DFT results

When HNMe2 adsorbed on bare α-quartz SiO2(0001), closed by siloxane bridges (coverage 0.70 per nm², intact) is calculated with HSE06-D3//r2SCAN+rVV10 (remark: not checked against measurements), the Ead (negative values indicate attraction to the surface) is -0.33 eV. When the Si–La pair (neutral atoms, isolated) (lowest state found, referenced to the free atoms) is calculated with scalar-relativistic ωB97M-V (remark: not checked against measurements), the interaction potential at an internuclear distance of 0.6 Å is 823.8 eV, the interaction potential at an internuclear distance of 0.7 Å is 495.2 eV, the interaction potential at an internuclear distance of 0.8 Å is 312.3 eV, the interaction potential at an internuclear distance of 0.9 Å is 209.5 eV, the interaction potential at an internuclear distance of 1 Å is 146.9 eV and the interaction potential at an internuclear distance of 1.1 Å is 102.4 eV. When HfCo6Ge6 in P6/mmm (r2SCAN structure) is calculated with r²SCAN, the ρ₀λ product along a (constant mean free path approximation) is 32.3 ×10⁻¹⁶ Ω m², the resistivity–mean free path product for transport along c, constant-λ approximation is 7.93 ×10⁻¹⁶ Ω m² and the product of bulk resistivity and electron mean free path ρ0λ (constant λ, conductivity averaged over directions) is 15.9 ×10⁻¹⁶ Ω m². We ran r2SCAN ΔSCF on r2SCAN+rVV10 geometries on a C atom (in C8H13Pt; bonded to 3 H and Pt) of the adsorbed product of the step Pt(MeCp)Me3 → Pt(MeCp)Me2* + Me* on bare (110)-oriented molybdenum surface (surface coverage 0.89 nm⁻²) (remark: its lab check passed, but had no case like this; the product may have lower forms; a charge-transfer final state, so the main line may lie higher) and found that its BE(C 1s) relative to the Fermi edge with single-line experimental calibration is 283.43 eV. We ran r2SCAN+SOC + Boltzmann transport with a constant mean free path on the Na-Au compound Na2Au in I4/mcm, tetragonal (geometry optimized at the r²SCAN level) (remark: the same calculation in r2SCAN missed its lab check; so anisotropic that a polycrystal's value can lie far from the mean) and found that its 295 K Hall concentration (unsigned, from the mean Hall coefficient) is 4.03 ×10²² cm⁻³ and its Hall mobility per nm of mean free path at 295 K is 0.972 cm² V⁻¹ s⁻¹. We ran RPBE//rev-vdW-DF2 on SiHF2* → SiHF* + F* on the Si-terminated CoSi2(111) surface and found that its energy barrier for the surface reaction from the adsorbed initial state is 0.51 eV. We ran B2GP-PLYP-D3(BJ)//ωB97X-D3(BJ) on the gas-phase dissociative electron attachment e⁻ + Ru(allyl)I(CO)3 → RuI(CO)3 + allyl⁻ (remark: not checked against measurements) and found that its Eth (thermochemical, 0 K) is 2.41 eV. We ran HSE06 + Boltzmann transport with a constant mean free path on the Au-In-Ga compound Au2InGa2 in P63/mmc, hexagonal (geometry optimized at the r²SCAN level) (remark: the same calculation in r2SCAN missed its lab check) and found that its 295 K Hall concentration (unsigned, from the mean Hall coefficient) is 13.1 ×10²² cm⁻³ and its Hall mobility per nm of mean free path at 295 K is 0.393 cm² V⁻¹ s⁻¹. When the reaction Al(hfac)(CH3)2* → Al(hfac)(CH3)* + CH3* on Rh(111) (hfac: hexafluoroacetylacetonate) is calculated with r2SCAN+rVV10//rev-vdW-DF2 (remark: the same calculation in rev-vdW-DF2 missed its lab check; the barrier may be far too high, as the path may not begin at the reactant's lowest pose; the path may not begin at the reactant's pose; the slab's lower magnetic state isn't used), the saddle-point energy with respect to the gaseous reactant is -3.05 eV. When *Al(CH3O)(CH3)2 → *Al(CH3O)(CH3) + *CH3 on the Al-terminated (110) facet of Al3Ta is calculated with rev-vdW-DF2 (remark: this method puts whole depositions too far uphill), the ΔrE for separately adsorbed species is 0.23 eV. When the reaction Si-Si + HF → Si-F + H-Si of one molecule with one Si-Si bond in a-Si:H with 10 at.% H (H12Si108 model) (at one 2.43 Å bond picked for a low product, with the attacked Si bonded to 4 Si, and the leaving Si to 4 Si at angles of 62°, 91° and 119° to the bond) is calculated with PBE0-D3(BJ) on r2SCAN+rVV10 geometries (remark: a learned potential made the glass; the highest of 2 saddles), the theoretical E_LUMO − E_HOMO at Γ for the TS cell is 2.21 eV. We ran r2SCAN + Boltzmann transport with a constant mean free path on the Sr-Pd-In compound SrPdIn2 in Cmcm, orthorhombic (structure optimized with r2SCAN, axes chosen so that b > c > a) (remark: this method missed its lab check; the bands' parts of the mean Hall coefficient nearly cancel, so unequal scattering could change even its sign) and found that its 295 K Hall concentration (unsigned, from the mean Hall coefficient) is 4.93 ×10²² cm⁻³ and its Hall mobility per nm of mean free path at 295 K is 0.687 cm² V⁻¹ s⁻¹. We ran LAK ΔSCF on r2SCAN geometries on an O atom (neighbours Zn at 1.94 Å (which has 4 O), Zn at 2.00 Å (5 O), Zn at 2.03 Å (5 O), In at 2.29 Å (6 O); 3.51 Å from the defect) at an O vacancy holding one H (charge -1; as H on metal; the missing O was bonded to 1 In, 1 Ga and 1 Zn; nearest metals Ga at 1.8 Å, Zn at 2.1 Å, In at 2.6 Å, Zn at 2.7 Å and Zn at 3.3 Å) in a-InGaZnO4 (remark: not checked against measurements; a learned potential made the glass; it may ionize in a larger cell; metals trap two of the electrons, and in HSE06 such forms are almost never as stable as charge +1; includes a lasting rearrangement of the glass; without the cell's charged background, about 0.2 eV higher per unit of positive charge) and found that its O 1s core-level shift (CLS) from the mean O binding energy in the pristine film is -1.32 eV. When gaseous IrCp⁻ (anion of: (cyclopentadienyl)iridium) is calculated with ωB97M-V//ωB97X-D3(BJ), the spin degeneracy of the electronic ground state is 4. When a vanadium interstitial in diamond cubic silicon (N↑ − N↓ equivalent to 4 μB at q = +1 and 5 μB at q = 0) is calculated with HISS (remark: the spin is unsure; this level is far from its measurements; such barriers missed their lab check, and real ones can be far lower), the classical thermal barrier for electron capture from the 1D configuration-coordinate model, starting charge state +1 is 0.00 eV and the Marcus activation energy for electron capture by the defect in charge state +1 is 0.00 eV. We ran HSE06 (relaxed in HSE06) on O interstitial in amorphous In-Zn-O (In:Zn = 2:1) (at a site where it rests at charge 0 as a peroxide ion, with O bonded to In at 2.26 Å, In at 2.31 Å, In at 2.34 Å, and O bonded to In at 2.22 Å, In at 2.33 Å, Zn at 2.47 Å) (remark: a learned potential made the glass; not checked against measurements, and a related check on crystals missed; the RPA puts such levels lower in energy; one site in one model) and found that its Ec − ε(0/2-) is 0.67 eV. When the point defect Ru_i in baddeleyite-type hafnium oxide (charge +3, spin 1/2, about Ci symmetry, nucleus: O with 4 Hf at 2.15 to 2.71 Å and 1 Ru at 2.18 Å, 2.18 Å from the atom with the most spin, mean of 2 alike) is calculated with r2SCAN on HSE06 geometries (remark: in a test radical the isotropic part was over 25% off the all-electron value), the ¹⁷O Fermi contact term is -0.78 MHz and the b(¹⁷O) in A∥ = a + 2b is -1.89 MHz. We ran HSE06 ΔSCF on a Si atom (bonded to 1 O at 1.66 Å and 2 Si at 2.30 to 2.34 Å; 1.4 Å from the defect's centre; 0.9 Å into the Si from the interface) at an O vacancy (charge 0; 0.3 Å into the Si from the interface) in a stack of SiO2 on Si(001) under 1.5% biaxial tension (remark: atoms' shifts narrowly missed their lab check; one small model of the interface; the frozen core made Si's shifts 12% too large in test molecules) and found that its Si 2p core-level shift (CLS) referenced to the same atom in the defect-free cell is -0.61 eV. When the Be–Sb pair (neutral atoms, isolated) (lowest state found, referenced to the free atoms) is calculated with scalar-relativistic r2SCAN (remark: not checked against measurements), the interaction potential at an internuclear distance of 0.9 Å is 66.67 eV, the interaction potential at an internuclear distance of 1 Å is 44.11 eV, the interaction potential at an internuclear distance of 1.1 Å is 29.91 eV, the interaction potential at an internuclear distance of 1.2 Å is 20.51 eV, the interaction potential at an internuclear distance of 1.3 Å is 14.04 eV and the interaction potential at an internuclear distance of 1.4 Å is 9.492 eV. We ran r2SCAN + a Boltzmann size-effect model on ZrNi2Al5 in I4/mmm ((111) top surface, current in that plane and perpendicular to [1-10], single crystal with fully diffuse surfaces) (remark: not checked against measurements; its bulk resistivity comes from a calculation that missed its lab check) and found that its ρ(295 K) of a square wire, w = h = 5 nm is 113 μΩ-cm, its ρ(295 K) of a square wire, w = h = 10 nm is 69.7 μΩ-cm and its ρ(295 K) of a square wire, w = h = 20 nm is 47.4 μΩ-cm. We ran a collision-limit estimate on ωB97M-V//PBE0-D3(BJ) on the gas-phase reaction Hf(SiH3)(NMe2)3 → Hf(NMe2)3 + SiH3 (remark: not checked against measurements) and found that its log10 k∞ (s⁻¹), upper bound, 200 °C is -15.3, its log10 k∞ (s⁻¹), upper bound, 300 °C is -9.4 and its log10 k∞ (s⁻¹), upper bound, 400 °C is -5.3. When gaseous AsH2(NEt2) (name: (diethylamino)arsine) is calculated with ωB97M-V without VV10//ωB97X-D3(BJ), the net dipole moment is 0.89 D. When an F atom (bonded to 2 Al of the surface) of reacted NF3 (split into NO (with O from the slab, with no bond to the surface) and 3 × F (on Al)) on amorphous Al2O3 with 7.2 F per nm² (coverage 0.90 per nm²) is calculated with r2SCAN ΔSCF on r2SCAN+rVV10 geometries (remark: not checked against measurements; one small patch, and a learned potential made the glass; the surface is metastable, as it has a lower form; other products may be lower), the F 1s binding energy shift relative to F bonded to N in gas-phase NF3 is -1.43 eV, the F 1s BE shift, initial-state part (reference: F bonded to N in gas-phase NF3) is -0.39 eV and the core-hole screening part of the F 1s CLS relative to F bonded to N in an isolated NF3 molecule is -1.04 eV. When the gas-phase ion-pair formation e⁻ + SiMe3(OiPr) → SiMe3⁺ + OiPr⁻ + e⁻ is calculated with ωB97M-V//ωB97X-D3(BJ) (remark: not checked against measurements), the Eth (thermochemical, 0 K) is 9.49 eV. We ran rev-vdW-DF2 on Ir(CO)3 adsorbed on the Ir(111) surface and found that its net QTAIM charge on the adsorbate is 0.02 e, its Δφ on adsorption at 1.03 nm² per adsorbate is 0.17 eV and its harmonic ν_max of the adsorbate is 2043 cm⁻¹. We ran ωB97M-V/SMD//B3LYP-D4 on silicon–oxygen bond rupture in a cluster model of P2O5–SiO2 glass, Si(OH)3-OPO(OH)2, on reaction with H3PO4 in aqueous media (3 additional explicit H₂O, etchant at 1 mol L⁻¹, associative reaction path) (remark: this method missed its lab check; the change with temperature is unreliable) and found that its Gibbs energy of activation at 80 °C taken as the largest increase from the reactants or any preceding minimum is 38.0 kJ/mol, its log10 of the per-bond transition state theory rate in s⁻¹ at 80 °C in 1 M etchant is 7.2, its Gibbs energy of activation at 160 °C taken as the largest increase from the reactants or any preceding minimum is 57.3 kJ/mol and its log10 of the per-bond transition state theory rate in s⁻¹ at 160 °C in 1 M etchant is 6.0. We ran DD-PBE0 on O interstitial in amorphous Ga-Zn-O (Ga:Zn = 1:1) (at a site where it rests at charge 0 as a peroxide ion, with O bonded to Zn at 1.99 Å, Ga at 2.01 Å, and O bonded to Ga at 1.89 Å, Fermi level at the conduction band minimum, against ½O2) (remark: a learned potential made the glass; not checked against measurements, and a related check on crystals missed; a single hole may be bound too weakly; one site in one model; includes a lasting rearrangement of the glass) and found that its defect formation energy, q = -1 is -0.57 eV. When the gas-phase reaction ZrEt(NMe2)3 → ZrH(NMe2)3 + C2H4 is calculated with ωB97M(2)//PBE0-D3(BJ) (remark: not checked against measurements), the 298 K reaction enthalpy is 113.3 kJ/mol. We ran PBEsol on perovskite (SrTiO3)_4 containing 1 substitutional Ce at Ti positions (stress-free, space group P1, pseudocubic axes a ≤ b ≤ c) (remark: the same calculation in PBEsol on the r2SCAN+rVV10 structure missed its lab check) and found that its electronic dielectric constant along a is 5.59, its high-frequency dielectric constant along b is 5.57 and its electronic (ion-clamped) permittivity along c is 5.28. We ran r2SCAN+rVV10 on the reaction B(CH3)3(g) → B(CH3)2* + CH3* (dissociative adsorption; B(CH3)2 goes to the C atom and CH3 to the Si atom) at two bonded surface atoms (bare Si and bare C) on otherwise H-terminated 4H-SiC(11-20) (surface supercell of 1.07 nm²) and found that its zero-point energy correction to the activation energy from the adsorbed state is -0.03 eV, its zero-point energy correction to the transition-state energy relative to the separated reactants is -0.03 eV, its ZPE correction to the adsorption energy of the unreacted adsorbed state is 0.00 eV and its zero-point vibrational contribution to the energy of reaction, with the separated reactants as the zero of energy and the product as the final state is 0.03 eV. We ran rev-vdW-DF2 on W(CO)6 adsorbed on the clean Ru(0001) surface (coverage 0.99 per nm², reacted: split into WC5O5 (on Ru) and CO (on Ru), 1 W-C bond opened) (remark: the same calculation in r2SCAN+rVV10 missed its lab check; other products may be lower) and found that its reactive adsorption energy from the gas (negative if exothermic) is -3.90 eV. We ran PBE0-D3(BJ) on the gas-phase reaction ZrBr(OMe)3 → ZrBr(OMe)2 + OMe (remark: not checked against measurements) and found that its bond dissociation energy at 298 K (as an enthalpy) is 454.0 kJ/mol and its ΔrS(298 K, 1 bar) is 175 J/(mol K).